Computed values

We ran DFT-r2SCAN on a Ga atom (neighbours O at 1.86, 1.86, 1.89 and 1.90 Å; nearest metal Ga at 2.90 Å; 2.35 Å from the defect) at interstitial H (charge 0; as a hydroxyl; nearest metals Ga at 2.4 Å, Ga at 2.6 Å, Ga at 2.6 Å, Ga at 3.2 Å and Ga at 3.2 Å) in Ga$_2$O$_3$ (amorphous) (remark: a learned potential made the glass; this form is never the stable one in HSE06) and found that its integrated s spin density within the atom's PAW sphere is 0.004 electrons, its p component of the local spin magnetization in the PAW sphere is -0.002 electrons and its on-site d spin population (PAW sphere) is 0.001 electrons.

We ran HSE06 on r2SCAN geometries on an In atom (neighbours O at 2.12, 2.15, 2.18, 2.21, 2.28 and 2.28 Å; nearest metal Zn at 3.05 Å; 5.17 Å from the defect) at an O vacancy (charge +1; the missing O was bonded to 2 In and 1 Ga; nearest metals In at 1.1 Å, In at 2.4 Å, Ga at 2.9 Å, Ga at 3.3 Å and Zn at 3.7 Å) in amorphous InGaZnO$_4$ quenched at 270 K/ps (remark: a learned potential made the glass; the structure isn't a minimum in HSE06; this form is never the stable one in HSE06) and found that its integrated s spin density within the atom's PAW sphere is 0.001 electrons, its p component of the local spin magnetization in the PAW sphere is 0.001 electrons and its on-site d spin population (PAW sphere) is 0.000 electrons.

When a Ga atom (neighbours O at 1.89, 1.95, 1.95, 1.95 and 2.01 Å; nearest metal Ga at 3.10 Å; 2.7 Å from the defect) at interstitial H (charge 0; as H on metal; nearest metals Zn at 1.8 Å, Ga at 2.6 Å, Ga at 2.7 Å, Ga at 2.8 Å and Ga at 2.9 Å) in gallium zinc oxide (amorphous, 1 Ga per 1 Zn) is calculated with DFT-r2SCAN (remark: a learned potential made the glass; this form is never the stable one in HSE06), the integrated s spin density within the atom's PAW sphere is -0.001 electrons, the p component of the local spin magnetization in the PAW sphere is -0.001 electrons and the on-site d spin population (PAW sphere) is 0.000 electrons.

When a Zn atom (neighbours O at 1.90, 1.90 and 2.11 Å; nearest metal Ga at 2.89 Å; 2.04 Å from the defect) at an O vacancy (charge +1; the missing O was bonded to 2 Ga and 1 Zn; nearest metals Ga at 1.8 Å, Zn at 2.0 Å, Ga at 2.7 Å, Ga at 3.2 Å and Ga at 3.7 Å) in gallium zinc oxide (amorphous, 5 Ga per 1 Zn) is calculated with LAK on r2SCAN geometries (remark: a learned potential made the glass; this form is never the stable one in HSE06), the integrated s spin density within the atom's PAW sphere is 0.021 electrons, the p component of the local spin magnetization in the PAW sphere is 0.027 electrons and the on-site d spin population (PAW sphere) is 0.009 electrons.

When a Zn atom (neighbours O at 1.91, 1.97 and 2.00 Å; H at 1.64 Å; nearest metal Zn at 2.72 Å; 1.64 Å from the defect) at an O vacancy holding one H (charge 0; as H on metal; the missing O was bonded to 1 In and 3 Zn; nearest metals Zn at 2.0 Å, Zn at 2.2 Å, Zn at 2.3 Å, In at 2.4 Å and Zn at 2.7 Å) in amorphous In-Zn oxide (In:Zn = 1:2) is calculated with DFT-r2SCAN (remark: a learned potential made the glass; it may ionize in a larger cell; this form is never the stable one in HSE06), the integrated s spin density within the atom's PAW sphere is 0.003 electrons, the p component of the local spin magnetization in the PAW sphere is 0.005 electrons and the on-site d spin population (PAW sphere) is 0.002 electrons.

When an O atom (neighbours Ga at 1.82 Å (which has 3 O), Zn at 1.92 Å (4 O), Zn at 2.04 Å (5 O); 2.93 Å from the defect) at an O vacancy (charge +1; the missing O was bonded to 2 Ga and 2 Zn; nearest metals Zn at 1.7 Å, Ga at 1.8 Å, Ga at 2.2 Å, Zn at 2.9 Å and Ga at 3.6 Å) in amorphous Ga-Zn oxide (Ga:Zn = 1:2) is calculated with DFT-r2SCAN (remark: a learned potential made the glass; this form is never the stable one in HSE06), the integrated s spin density within the atom's PAW sphere is 0.004 electrons and the p component of the local spin magnetization in the PAW sphere is 0.068 electrons.

When a Zn atom (neighbours O at 1.90, 1.91, 2.05 and 2.11 Å; nearest metal Ga at 2.69 Å; 1.44 Å from the defect) at an O vacancy (charge +1; the missing O was bonded to 2 Ga and 2 Zn; nearest metals Zn at 1.4 Å, Ga at 1.8 Å, Zn at 2.3 Å, Ga at 2.3 Å and Ga at 3.4 Å) in amorphous In-Ga-Zn oxide (In:Ga:Zn = 1:3:2) is calculated with HSE06 on r2SCAN geometries (remark: a learned potential made the glass; this form is never the stable one in HSE06), the integrated s spin density within the atom's PAW sphere is 0.015 electrons, the p component of the local spin magnetization in the PAW sphere is 0.026 electrons and the on-site d spin population (PAW sphere) is 0.026 electrons.

When a Ga atom (neighbours O at 1.80, 1.90, 1.92, 2.02 and 2.20 Å; H at 2.19 Å; nearest metal In at 2.99 Å; 2.19 Å from the defect) at interstitial H (charge 0; as H on metal; nearest metals Zn at 1.8 Å, Ga at 2.2 Å, In at 3.2 Å, In at 3.3 Å and Ga at 3.3 Å) in amorphous In-Ga-Zn oxide (In:Ga:Zn = 1:2:1) is calculated with DFT-r2SCAN (remark: a learned potential made the glass; the structure isn't a minimum in HSE06; this form is never the stable one in HSE06), the integrated s spin density within the atom's PAW sphere is -0.006 electrons, the p component of the local spin magnetization in the PAW sphere is -0.003 electrons and the on-site d spin population (PAW sphere) is 0.010 electrons.

We ran DFT-r2SCAN on a Zn atom (neighbours O at 1.94, 2.02 and 2.02 Å; nearest metal Zn at 2.73 Å; 1.82 Å from the defect) at an O vacancy (charge +1; the missing O was bonded to 1 Ga and 2 Zn; nearest metals Zn at 1.7 Å, Zn at 1.8 Å, Ga at 2.5 Å, Zn at 2.7 Å and Zn at 2.8 Å) in amorphous Ga-Zn oxide (Ga:Zn = 1:5) (remark: a learned potential made the glass; this form is never the stable one in HSE06) and found that its integrated s spin density within the atom's PAW sphere is 0.044 electrons, its p component of the local spin magnetization in the PAW sphere is 0.050 electrons and its on-site d spin population (PAW sphere) is 0.015 electrons.

We ran HSE06 on r2SCAN geometries on a Ga atom (neighbours O at 1.86, 1.87, 1.88 and 1.94 Å; nearest metal Ga at 2.81 Å; 1.96 Å from the defect) at an O vacancy (charge +1; the missing O was bonded to 1 In and 2 Ga; nearest metals Ga at 1.9 Å, Ga at 2.0 Å, In at 2.5 Å, In at 2.9 Å and Ga at 3.2 Å) in amorphous In-Ga oxide (In:Ga = 1:1) (remark: a learned potential made the glass; it may ionize in a larger cell; this form is never the stable one in HSE06) and found that its integrated s spin density within the atom's PAW sphere is 0.013 electrons, its p component of the local spin magnetization in the PAW sphere is 0.028 electrons and its on-site d spin population (PAW sphere) is 0.014 electrons.

When an H atom (neighbours Zn at 1.68 Å (which has 3 O); nearest O at 2.55 and 2.87 Å) with the most spin in its sphere at interstitial H (charge 0; as H on metal; nearest metals Zn at 1.7 Å, Zn at 2.8 Å, Ga at 3.2 Å, Ga at 3.3 Å and Ga at 3.4 Å) in amorphous Ga-Zn oxide (Ga:Zn = 2:1) is calculated with LAK on r2SCAN geometries (remark: a learned potential made the glass; this form is never the stable one in HSE06), the integrated s spin density within the atom's PAW sphere is 0.251 electrons.

When a Zn atom (neighbours O at 1.95, 1.98 and 2.01 Å; nearest metal Zn at 2.88 Å; 1.91 Å from the defect) with the most spin in its sphere at an O vacancy (charge +1; the missing O was bonded to 4 Zn; nearest metals Zn at 1.9 Å, Zn at 2.1 Å, Zn at 2.3 Å, Zn at 2.4 Å and Zn at 3.4 Å) in indium zinc oxide (amorphous, 1 In per 3 Zn) is calculated with HSE06 on r2SCAN geometries (remark: a learned potential made the glass; the structure isn't a minimum in HSE06; it may ionize in a larger cell; this form is never the stable one in HSE06), the integrated s spin density within the atom's PAW sphere is 0.063 electrons, the p component of the local spin magnetization in the PAW sphere is 0.050 electrons and the on-site d spin population (PAW sphere) is -0.002 electrons.

We ran LAK on r2SCAN geometries on an In atom (neighbours O at 2.04, 2.13, 2.15, 2.19 and 2.23 Å; H at 2.19 Å; nearest metal In at 3.06 Å; 2.19 Å from the defect) at interstitial H (charge 0; as H on metal; nearest metals Zn at 1.7 Å, In at 2.2 Å, Zn at 2.4 Å, Zn at 2.6 Å and Zn at 3.2 Å) in a-In–Ga–Zn–O with cation ratio In:Ga:Zn = 1:1:2 (remark: a learned potential made the glass; the structure isn't a minimum in HSE06; this form is never the stable one in HSE06) and found that its integrated s spin density within the atom's PAW sphere is -0.005 electrons, its p component of the local spin magnetization in the PAW sphere is -0.001 electrons and its on-site d spin population (PAW sphere) is 0.007 electrons.

We ran LAK on r2SCAN geometries on an In atom (neighbours O at 2.10, 2.15, 2.16, 2.26 and 2.50 Å; H at 2.10 Å; nearest metal Zn at 3.22 Å; 2.1 Å from the defect) at an O vacancy holding two H (charge +1; as two H on metals; the missing O was bonded to 4 In and 1 Zn; nearest metals Zn at 1.9 Å, In at 2.4 Å, In at 2.6 Å, In at 2.8 Å and In at 2.8 Å) in amorphous In-Zn oxide (In:Zn = 5:1) (remark: a learned potential made the glass; the structure isn't a minimum in HSE06; this form is never the stable one in HSE06) and found that its integrated s spin density within the atom's PAW sphere is -0.005 electrons, its p component of the local spin magnetization in the PAW sphere is 0.005 electrons and its on-site d spin population (PAW sphere) is 0.013 electrons.

When an O atom (neighbours Zn at 1.90 Å (which has 2 O), Zn at 2.08 Å (4 O), Zn at 2.12 Å (4 O), Zn at 2.18 Å (4 O), Zn at 2.23 Å (5 O); 3.05 Å from the defect) at an O vacancy (charge +1; the missing O was bonded to 1 Ga and 3 Zn; nearest metals Zn at 1.7 Å, Zn at 2.0 Å, Zn at 2.6 Å, Ga at 2.7 Å and Ga at 3.4 Å) in a-In–Ga–Zn–O with cation ratio In:Ga:Zn = 1:3:6 is calculated with DFT-r2SCAN (remark: a learned potential made the glass; this form is never the stable one in HSE06), the integrated s spin density within the atom's PAW sphere is 0.005 electrons and the p component of the local spin magnetization in the PAW sphere is 0.054 electrons.

We ran DFT-r2SCAN on a Ga atom (neighbours O at 1.84, 1.86, 1.87 and 1.88 Å; nearest metal Ga at 3.09 Å; 3.85 Å from the defect) at an O vacancy (charge +1; the missing O was bonded to 3 Ga; nearest metals Ga at 1.7 Å, Ga at 2.7 Å, Ga at 2.7 Å, Ga at 3.2 Å and Ga at 3.3 Å) in amorphous In-Ga oxide (In:Ga = 1:5) (remark: a learned potential made the glass; this form is never the stable one in HSE06) and found that its integrated s spin density within the atom's PAW sphere is 0.002 electrons, its p component of the local spin magnetization in the PAW sphere is 0.001 electrons and its on-site d spin population (PAW sphere) is 0.000 electrons.

We ran DFT-r2SCAN on an O atom (neighbours Zn at 1.99 Å (which has 4 O), In at 2.18 Å (5 O), In at 2.20 Å (4 O), In at 2.21 Å (6 O); 3.35 Å from the defect) at an O vacancy holding one H (charge 0; as H on metal; the missing O was bonded to 2 In and 2 Zn; nearest metals Zn at 1.9 Å, In at 2.0 Å, Zn at 2.0 Å, In at 2.5 Å and In at 3.5 Å) in amorphous In-Ga-Zn oxide (In:Ga:Zn = 2:1:3) (remark: a learned potential made the glass; it may ionize in a larger cell; this form is never the stable one in HSE06) and found that its integrated s spin density within the atom's PAW sphere is 0.014 electrons and its p component of the local spin magnetization in the PAW sphere is 0.057 electrons.

When an O atom (neighbours Ga at 1.81 Å (which has 3 O), Ga at 2.09 Å (5 O), In at 2.09 Å (5 O); 3.63 Å from the defect) at interstitial H (charge 0; as a hydroxyl; nearest metals Ga at 2.1 Å, Ga at 2.4 Å, Zn at 2.4 Å, Ga at 2.6 Å and Ga at 3.3 Å) in amorphous In-Ga-Zn oxide (In:Ga:Zn = 1:4:1) is calculated with LAK on r2SCAN geometries (remark: a learned potential made the glass; it may ionize in a larger cell; this form is never the stable one in HSE06), the integrated s spin density within the atom's PAW sphere is 0.006 electrons and the p component of the local spin magnetization in the PAW sphere is 0.079 electrons.